DFT results

[r2SCAN] TiPdCuGa (space group F-43m): mean Bader charge (Ti) = 1.44 e, mean Bader charge (Pd) = -1.13 e, mean Bader charge (Cu) = -0.39 e, mean Bader charge (Ga) = 0.08 e